DFT results

## orthorhombic Cd3HgS4 (Pmm2, orthorhombic)
HSE06 hybrid DFT results
volume: 25.7 Å³/atom

## SnHg3S4 (P-43m), -1% biaxial strain in the (001) plane
evGW0@PBEsol results
calculated band gap: 0.90 eV

## monoclinic CoPt2Ni8 (C2/m, monoclinic)
SevenNet-0 (machine-learned potential) results
volume: 11.7 Å³/atom

## monoclinic La2ScAlO6 (C2/m, monoclinic)
DFT (PBEsol) results
static dielectric constant: 29.3

## W4Fe (I4/m)
r2SCAN+rVV10 results
net magnetic moment: 0.48 μB/atom

## orthorhombic Cs3BiO4 (Imm2, orthorhombic)
r2SCAN meta-GGA results
mean electron effective mass: 0.59 m_e

## tetragonal Hf2Ti2MoIr3 (I-4m2, tetragonal), (001)-plane biaxial strain: +1%, cell clamped out of plane
PET-MAD-S 1.6 (machine-learned potential) results
energy relative to the unstrained cell: 4.173 meV/atom
mean in-plane stress, positive in tension: 4.072 GPa

## Ru3Ni2Co2 (R-3m), on the lattice of Ru3Rh2Co2
r2SCAN meta-GGA results
density of states within about 0.2 eV of the Fermi level: 1.169 states/eV per atom
spin polarisation near the Fermi level: -44.56 %
largest spin moment on one atom: 1.995 μB

## orthorhombic La2Au4Zn2AlGa (C222, orthorhombic), [100]–[010] shear strain: +3.6%
DFT (PBEsol) results
remark: doubtful: the k-mesh, or the interpolation on it, may be too coarse
density of states within about 0.2 eV of the Fermi level: 0.635 states/eV per atom

## In4CuO7 (C2/m), at 4 GPa
HSE06 hybrid DFT results
density of states within about 0.4 eV of the Fermi level: 0.063 states/eV per atom

## rhombohedral Sb2S2Se (R3m, rhombohedral)
vdW-DF results
remark: doubtful
hole mass (harmonic mean over directions): 0.842 m_e

## Lu3FeO6 (Cmc21)
PET-OMat-S (machine-learned potential) results
lowest optical phonon at the zone centre (negative if imaginary): 71.34 cm⁻¹

## tetragonal Ba2Mg4Cu2ZnCd (P4mm, tetragonal)
HSE06 hybrid DFT results
remark: doubtful
density of states within about 0.4 eV of the Fermi level: 0.516 states/eV per atom

## monoclinic BaTiS4 (C2/c, monoclinic)
r2SCAN meta-GGA results
volume: 28.0 Å³/atom

## body-centered cubic V, uniaxial strain ∥ [111]: +1.5%
rSCAN results
calculated band gap: 0.00 eV
measured: unstrained V (Im-3m): band gap = 0 eV (a metal, no gap)

## Fe3GaSn2 (P6/mmm)
DFT (PBEsol) results
remark: not the ground state
net magnetic moment: 0.85 μB/atom

## orthorhombic Cu2CdHfSe4 (Aem2, orthorhombic)
SG4 results
remark: doubtful: it includes the strain energy of another functional's geometry
energy relative to the I-42m order: 67.29 meV/atom

## orthorhombic Fe3Ir3Co8 (Cmmm, orthorhombic), uniaxial strain ∥ [010]: -1.5%
DFT (PBEsol) results
lattice constant a: 3.618 Å
lattice constant b: 24.45 Å
lattice constant c: 3.589 Å
density: 12.72 g/cm³
mean distance to the nearest neighbour: 2.457 Å
shortest distance from Ir to its first shell of neighbours: 2.516 Å

## triclinic Zn4HgSeTe4 (P1, triclinic), +1.6% (001) biaxial strain
Stillinger-Weber (force field) results
volume: 28.6 Å³/atom

## orthorhombic SnGeO4 (Cmmm, orthorhombic)
DFT (PBEsol) results
hole mass (harmonic mean over directions): 1.340 m_e

## Co5Pb (Cmmm)
MACE-MPA-0 (machine-learned potential) results
lowest optical phonon at the zone centre (negative if imaginary): 30.46 cm⁻¹

## orthorhombic Nb11W (Immm, orthorhombic), uniaxial strain ∥ [010]: -0.75%
PET-MAD-S 1.6 (machine-learned potential) results
volume: 18.0 Å³/atom

## rhombohedral Zn3Hg2SeTe4 (R3m, rhombohedral)
HSE06 hybrid DFT results
calculated smallest direct gap: 0.675 eV

## monoclinic Ca2CrNbO6 (C2/m, monoclinic)
MACE-MPA-0+D3(BJ) (machine-learned potential) results
remark: without LO-TO splitting
highest zone-center phonon frequency: 815 cm-1